{"compound": "Rh2AuZn3", "space_group": "Cmmm", "method": "r2SCAN", "resistivity times mean free path along worst axis [×10⁻¹⁶ Ω m²]": 22.5}